crystal	space group	system	method	remark	result
am-InGaZnO4 with a surface OH concentration of 6.9 per nm²	-	C atom (in a molecule with no bond to the surface; bonded to H, 2 C and Ru; one of 8 alike) of intact adsorbed Ru(EtCp)2, areal coverage of 0.86 per square nanometer	r²SCAN on r²SCAN+rVV10 geometries	one small patch, and a learned potential made the glass; the surface is metastable, as it has a lower form	C Bader charge (ground state) -0.26 e; Bader charge on core-ionised C, counting the hole's positive charge -1.25 e; ΔN_Bader of the adsorbate (core-hole state minus ground state, overestimates charge transfer) 0.09; range of initial-state C 1s core-level shifts among like atoms (max − min) 0.33 eV
bare monoclinic HfO2(-111)	-	C atom (bonded to 2 H, C and Al; C-C 1.54 Å, C-Al 1.98 Å) of intact adsorbed AlEt3, coverage 0.76 per nm²	r²SCAN on r²SCAN+rVV10 geometries	-	C Bader charge (ground state) -0.61 e; Bader charge on core-ionised C, counting the hole's positive charge -1.29 e; ΔN_Bader of the adsorbate (core-hole state minus ground state, overestimates charge transfer) 0.11
Ru(0001) surface with a 1/4 ML p(2×2) oxygen adlayer in hcp hollow sites	-	C atom (in C9H15Pt; bonded to 3 C and Pt, and to Ru of the surface) of the adsorbed product of the step Pt(MeCp)Me3 → C9H15Pt* + H* (Pt(MeCp)Me3 dissociates at a C-H bond of the ring's methyl), areal coverage of 0.99 per square nanometer	r²SCAN on r²SCAN+rVV10 geometries	the product may have lower forms	C Bader charge (ground state) -0.20 e; Bader charge on core-ionised C, counting the hole's positive charge -1.21 e; ΔN_Bader of the adsorbate (core-hole state minus ground state, overestimates charge transfer) 0.63
clean Rh(111)	-	C atom (bonded to 2 H, C and S) of intact adsorbed EtSH, areal coverage of 1.01 per square nanometer	r²SCAN on r²SCAN+rVV10 geometries	at best metastable, as a reacted form is lower	C Bader charge (ground state) -0.12 e; Bader charge on core-ionised C, counting the hole's positive charge -1.10 e; ΔN_Bader of the adsorbate (core-hole state minus ground state, overestimates charge transfer) 0.67
4H-SiC	P63mc	F on C's site next to P on C's site, 4H polytype, charge +2, on the C site with 4 Si at 1.89 Å	r²SCAN	-	C Bader charge (one atom, 3.1 Å from the defect center) -2.72 e; average partial charge from Bader analysis of 2 carbon atoms 3.4 Å away from the defect center -2.71 e; Si Bader charge (one atom, 3.4 Å from the defect center) 2.16 e; Si Bader charge (one atom, 3.7 Å from the defect center) 2.65 e; C Bader charge (one atom, 3.8 Å from the defect center) -2.74 e; C Bader charge (one atom, 3.9 Å from the defect center) -2.74 e
dehydrated a-SiO2 surface carrying free OH groups (1.4 per nm²) alongside strained, exposed Si atoms	-	C atom (bonded to H, O and C) of intact adsorbed butanal, areal coverage of 0.69 per square nanometer	r²SCAN on r²SCAN+rVV10 geometries	one small patch, and a learned potential made the glass; the surface is metastable, as it has a lower form; at best metastable, as a reacted form is lower	C Bader charge (ground state) 0.82 e
clean α-Al2O3(0001) slab	-	C atom (bonded to 3 H and C; one of 2 alike) of intact adsorbed GaEt3, areal coverage of 0.73 per square nanometer	r²SCAN on r²SCAN+rVV10 geometries	at best metastable, as a reacted form is lower	C Bader charge (ground state) 0.05 e; Bader charge on core-ionised C, counting the hole's positive charge -1.09 e; ΔN_Bader of the adsorbate (core-hole state minus ground state, overestimates charge transfer) 0.11; range of initial-state C 1s core-level shifts among like atoms (max − min) 0.07 eV
clean Ir(111)	-	C atom (bonded to 3 H and N; one of 8 alike) of intact adsorbed Ti(NMe2)4, areal coverage of 0.98 per square nanometer	r²SCAN on r²SCAN+rVV10 geometries	-	C Bader charge (ground state) 0.28 e; Bader charge on core-ionised C, counting the hole's positive charge -0.81 e; ΔN_Bader of the adsorbate (core-hole state minus ground state, overestimates charge transfer) 0.58; range of initial-state C 1s core-level shifts among like atoms (max − min) 0.20 eV
β-Si3N4(0001) surface with 6.0 NH2 and 6.0 NH groups per nm²	-	C atom (in C9H17HfN2; bonded to H, 2 C and Hf; one of 5 alike) of the adsorbed product of the step N-H* + HfCp(NMe2)3 → N-Hf(C5H5)(NMe2)2* + HNMe2, areal coverage of 0.67 per square nanometer	r²SCAN on r²SCAN+rVV10 geometries	the product may have lower forms	C Bader charge (ground state) -0.19 e; Bader charge on core-ionised C, counting the hole's positive charge -1.28 e; ΔN_Bader of the adsorbate (core-hole state minus ground state, overestimates charge transfer) 0.14; range of initial-state C 1s core-level shifts among like atoms (max − min) 0.15 eV
clean Mo(110)	-	C atom (bonded to 3 H and C; one of 4 alike) of intact adsorbed Si(OEt)4, areal coverage of 0.89 per square nanometer	r²SCAN on r²SCAN+rVV10 geometries	partly dissociated, with a bond stretched by over 18%; the hole is probably overscreened in this small cell; a charge-transfer final state, so the main line may lie higher	Bader charge on core-ionised C, counting the hole's positive charge -1.11 e; ΔN_Bader of the adsorbate (core-hole state minus ground state, overestimates charge transfer) 0.51
bare RuAl(110)	-	C atom (bonded to 2 H and 2 C) of intact adsorbed CpH, coverage 1.00 per nm²	r²SCAN on r²SCAN+rVV10 geometries	-	C Bader charge (ground state) -0.02 e; Bader charge on core-ionised C, counting the hole's positive charge -1.09 e; ΔN_Bader of the adsorbate (core-hole state minus ground state, overestimates charge transfer) 0.66
gaseous tetrakis(tert-butoxo)tin (Sn(OtBu)4)	-	C atom (bonded to O and 3 C; one of 4 alike), one molecule in free space	r²SCAN on r²SCAN+rVV10 geometries	-	C Bader charge (ground state) 0.54 e; Bader charge on core-ionised C, counting the hole's positive charge -0.56 e
Cl-terminated Si(111) (one Cl per top-layer Si atom)	-	C atom (in CH3; bonded to 3 H, and to Si of the surface) of reacted InMe3 (split into C2H6ClIn (with Cl from the slab, with no bond to the surface) and CH3 (on Si)), areal coverage of 0.87 per square nanometer	r²SCAN on r²SCAN+rVV10 geometries	other products may be lower	C Bader charge (ground state) -0.77 e; Bader charge on core-ionised C, counting the hole's positive charge -1.46 e; ΔN_Bader of the adsorbate (core-hole state minus ground state, overestimates charge transfer) 0.30
CuAu-type GaInAs2	-	C–C defect pair (CAs–CAs), In and Ga in alternate (001) planes (the real alloy is mostly random), charge +2, atom: C with 1 C at 1.26 Å and 1 Ga at 2.09 Å, part of the defect	r²SCAN	leaves out electrons in basins with no nucleus	net Bader charge on C in the ground state -0.17 e
clean W(110)	-	C atom (in C8H24N4Ta; bonded to 3 H and N; C-N 1.47 Å; one of 6 alike) of reacted Ta(NMe2)5 (split into C8H24N4Ta (on W) and C2H6N (on W)), areal coverage of 0.88 per square nanometer	r²SCAN on r²SCAN+rVV10 geometries	other products may be lower	C Bader charge (ground state) 0.25 e; Bader charge on core-ionised C, counting the hole's positive charge -0.82 e; ΔN_Bader of the adsorbate (core-hole state minus ground state, overestimates charge transfer) 0.60; range of initial-state C 1s core-level shifts among like atoms (max − min) 0.16 eV
monoclinic ZrO2(-111) hydroxylated to 4.5 bridged OH groups/nm²	-	C atom (in C5H9O2; bonded to 4 C) of reacted tBuCOOH (split into C5H9O2 (on Zr) and H (on O)), areal coverage of 0.75 per square nanometer	r²SCAN on r²SCAN+rVV10 geometries	other products may be lower	C Bader charge (ground state) 0.10 e; Bader charge on core-ionised C, counting the hole's positive charge -1.01 e; ΔN_Bader of the adsorbate (core-hole state minus ground state, overestimates charge transfer) 0.12
O-terminated TiN(111) (1 ML of O on the sites of the next N layer, with H on one third of the O atoms)	-	C atom (in C4H8O; bonded to 3 H and C) of reacted butanal (turned into C4H9O2 (with OH from the slab, on Ti)), areal coverage of 1.08 per square nanometer	r²SCAN on r²SCAN+rVV10 geometries	an idealized termination; other products may be lower; the hole is probably overscreened in this small cell	Bader charge on core-ionised C, counting the hole's positive charge -1.13 e; ΔN_Bader of the adsorbate (core-hole state minus ground state, overestimates charge transfer) 0.39
diamond(111), with one H on each top C atom	-	surface C atom (bonded to 4 C; 0.5 Å below the surface's top heavy atom; one of 16 alike)	r²SCAN on r²SCAN+rVV10 geometries	-	C Bader charge (ground state) 0.03 e; Bader charge on core-ionised C, counting the hole's positive charge -1.01 e
gaseous pentakis(dimethylamido)niobium (Nb(NMe2)5)	-	C atom (bonded to 3 H and N; one of 10 alike), one molecule in free space	r²SCAN on r²SCAN+rVV10 geometries	-	C Bader charge (ground state) 0.35 e; Bader charge on core-ionised C, counting the hole's positive charge -0.75 e; range of initial-state C 1s core-level shifts among like atoms (max − min) 0.30 eV
bare (010) surface of NiSi (space group Pnma, b < a and b < c)	-	C atom (in C3H5O; bonded to O and C, and to Si and Ni of the surface) of reacted EtCOOH (split into C3H5O (on Ni and Si) and OH (on Si)), areal coverage of 0.89 per square nanometer	r²SCAN on r²SCAN+rVV10 geometries	the thin slab distorts; the surface is metastable, as it has a lower form; other products may be lower	C Bader charge (ground state) -0.26 e; Bader charge on core-ionised C, counting the hole's positive charge -0.85 e; ΔN_Bader of the adsorbate (core-hole state minus ground state, overestimates charge transfer) 0.92
bare TiSi2 (001) substrate (C54 phase)	-	C atom (bonded to 2 H, C and Ga, and to Ti of the surface) of intact adsorbed GaEt3, areal coverage of 0.64 per square nanometer	r²SCAN on r²SCAN+rVV10 geometries	the thin slab distorts; the surface is metastable, as it has a lower form; at best metastable, as a reacted form is lower	C Bader charge (ground state) -0.45 e; Bader charge on core-ionised C, counting the hole's positive charge -1.19 e; ΔN_Bader of the adsorbate (core-hole state minus ground state, overestimates charge transfer) 0.54
bixbyite indium oxide	-	H–C defect pair (H_i–C_O), charge -1, atom: C with 1 H at 1.10 Å and 4 In at 2.15 to 2.32 Å, part of the defect	r²SCAN	-	net Bader charge on C in the ground state -1.26 e
hydroxylated bixbyite Y2O3(111), with 3.1 bridging OH per nm²	-	C atom (in C6H6N; bonded to H and 2 C; C-C 1.39 to 1.40 Å) of the adsorbed product of the step OH* + aniline → NHPh* + H2O, coverage 0.52 per nm²	r²SCAN on r²SCAN+rVV10 geometries	the product may have lower forms	C Bader charge (ground state) -0.07 e; Bader charge on core-ionised C, counting the hole's positive charge -1.28 e; ΔN_Bader of the adsorbate (core-hole state minus ground state, overestimates charge transfer) 0.17